Simulation summary

Task: estimate the r²SCAN+U result for Li2Al2CrO5 [C2/m].
Answer: compression modulus 140 GPa

Task: estimate the r²SCAN result for InNb3O6 [P6322].
Answer: formation energy from the elements -2.39 eV per atom

Q: What does PET-MAD, on structures that it relaxed and DFT didn't give for ruthenium metal(0001) surface (remark: on (0001), with the saddle 0.22 eV below the gas)?
A: The energy barrier for dissociating gaseous H2 on the surface from a machine learning force field (MLFF), with structures optimised by the same model is 0.00 eV.

Task: estimate the HSE06+D3 result for Be3Te8SeO16F12 [No. 1].
Answer: magnetic moment 0.00 Bohr magnetons per atom

Q: What does r²SCAN give for HfInGa2 [No. 139]?
A: The atomic volume is 18.7 Å³/atom.

Q: What does HSE06 give for AgAu2AsS4 [No. 121]?
A: The theoretical band gap is 0.30 eV.

Task: estimate the r²SCAN result for BaFeTe3 [No. 29].
Answer: largest local moment 3.34 Bohr magnetons, Js 0.00 T, unsigned degree of spin polarisation at EF 0.00 % and ferromagnetic stabilization energy relative to the lowest competing magnetic order -145 meV per magnetic atom

Q: What does r²SCAN+U+rVV10 give for CoWO3(SeO4) [No. 36]?
A: The ρ is 5.65 g/cm3 and the energy above the convex hull of competing phases is 36 meV atom⁻¹.

Q: What does r²SCAN+U give for Fe21Ga9O40 [No. 5]?
A: The ρ is 5.44 g/cm3 and the energy above the convex hull of competing phases is 11 meV atom⁻¹.

Task: estimate the diffusion Monte Carlo on cohesion (with LDA's fixed nodes) result for silicon dioxide [No. 72].
Answer: diffusion Monte Carlo cohesive energy 6.50 eV per atom
Experimentally, SiO2 (phase not stated) has a cohesive energy of 433 kcal/mol.

Q: What does r²SCAN+U+rVV10 give for NiSn2O5 [No. 9]?
A: The largest local moment is 1.69 Bohr magnetons, the Js is 0.00 T and the ferromagnetic stabilization energy relative to the lowest competing magnetic order is -1 meV per magnetic atom.

Q: What does r²SCAN give for Mg2Sc3ZrON5(101) surface [No. 6]?
A: The surface formation energy is 1.25 J m⁻².